{"compound": "CsCuMoS₄", "space_group": "#216", "method": "PET-OMat-S (machine-learned potential)", "remark": "without LO-TO splitting", "maximum zone-center phonon frequency (no LO-TO splitting) [cm-1]": 503}